First-principles data

[r2SCAN on HSE06 geometries] c-BN, (H_i + C_B) complex, charge +1, spin 1/2, about C3v symmetry, nucleus: H with 1 N at 1.04 Å and 1 C at 1.27 Å, part of the defect, 1.27 Å from the atom with the most spin: ¹H Fermi contact coupling = -72.2 MHz, ¹H anisotropic hyperfine constant b (A∥ = a + 2b) = 73.6 MHz, spin density integrated over the atom's Voronoi cell = 0.107 electrons
[r2SCAN on HSE06 geometries] bixbyite Y2O3, (H_i + Hf_Y) complex, charge -1, spin 1/2, on the Y site with 6 O at a mean 2.28 Å, about C1 symmetry, nucleus: H with 4 Y at 2.28 to 2.37 Å and 5 O at 2.54 to 2.61 Å, part of the defect, 4.23 Å from the atom with the most spin: ¹H Fermi contact coupling = 0.18 MHz, ¹H anisotropic hyperfine constant b (A∥ = a + 2b) = 0.39 MHz, spin density integrated over the atom's Voronoi cell = 0.000 electrons
[r2SCAN on HSE06 geometries] baddeleyite (ZrO2), (H_i + Y_Zr) complex, charge +1, spin 1/2, about C1 symmetry, nucleus: H with 1 O at 0.98 Å and 1 Zr at 2.35 Å, part of the defect, 2.93 Å from the atom with the most spin (remark: a lower, rearranged state exists): ¹H Fermi contact coupling = -0.46 MHz, ¹H anisotropic hyperfine constant b (A∥ = a + 2b) = 1.77 MHz, spin density integrated over the atom's Voronoi cell = 0.000 electrons
[HSE] ordered Hf0.5Zr0.5O2 (Pc, no. 7), (H_i + Sr_Hf) complex, polar orthorhombic phase, Hf and Zr in alternate (001) planes, charge 0, spin 1/2, about C1 symmetry, nucleus: H with 1 O at 0.97 Å, 1 Zr at 2.42 Å, 1 Hf at 2.43 Å and 1 Sr at 2.81 Å, part of the defect, 3.95 Å from the atom with the most spin (remark: this charge is never the stable one): ¹H Fermi contact coupling = -0.04 MHz, ¹H anisotropic hyperfine constant b (A∥ = a + 2b) = 0.93 MHz, spin density integrated over the atom's Voronoi cell = 0.000 electrons
[HSE] ferroelectric orthorhombic HfO2, (H_i + Al_Hf) complex, charge +1, spin 1/2, about C1 symmetry, nucleus: H with 1 O at 0.98 Å and 1 Hf at 2.45 Å, part of the defect, 3.33 Å from the atom with the most spin (remark: a lower, rearranged state exists; the electron may be partly the host's own): ¹H Fermi contact coupling = 0.29 MHz, ¹H anisotropic hyperfine constant b (A∥ = a + 2b) = 1.94 MHz, spin density integrated over the atom's Voronoi cell = 0.002 electrons
[r2SCAN on HSE06 geometries] MgO (Fm-3m, no. 225), (H_i + B_Mg) complex, charge +1, spin 1/2, about Cs symmetry, nucleus: H with 1 O at 1.15 Å, part of the defect, 1.56 Å from the atom with the most spin (remark: this charge is never the stable one): ¹H Fermi contact coupling = 211 MHz, ¹H anisotropic hyperfine constant b (A∥ = a + 2b) = 44.6 MHz, spin density integrated over the atom's Voronoi cell = 0.264 electrons
[r2SCAN on HSE06 geometries] hexagonal La2O3 (P-3m1), N on O's site next to interstitial H, charge -1, spin 1/2, on the O site with 6 La at a mean 2.73 Å, about C3v symmetry, nucleus: H with 1 N at 1.05 Å and 3 La at 2.38 Å, part of the defect and with the most spin (remark: this charge is never the stable one): ¹H Fermi contact coupling = 5.37 MHz, ¹H anisotropic hyperfine constant b (A∥ = a + 2b) = 10.1 MHz, spin density integrated over the atom's Voronoi cell = 0.176 electrons
[DD-PBE0 on HSE06 geometries] zinc-blende GaP (F-43m), vacancy of Ga next to interstitial H, charge 0, spin 1, about C3v symmetry, nucleus: H with 1 P at 1.41 Å, part of the defect, 2.86 Å from the atom with the most spin: ¹H Fermi contact coupling = 0.07 MHz, ¹H anisotropic hyperfine constant b (A∥ = a + 2b) = 0.64 MHz, spin density integrated over the atom's Voronoi cell = 0.037 electrons